[r²SCAN+rVV10] amorphous SiO2 with 4.1 OH per nm², MoCl5 adsorbed on a full inhibitor layer of CF3COOH (bound by CF3COOH + OH* → C2O2F3* + H2O; 3.4 per nm²), 1.45 nm² cell (remark: not checked against measurements; one patch of a glass that a learned potential made; the slab has a lower form): adsorption energy for molecular (undissociated) adsorption, negative if favourable = -0.68 eV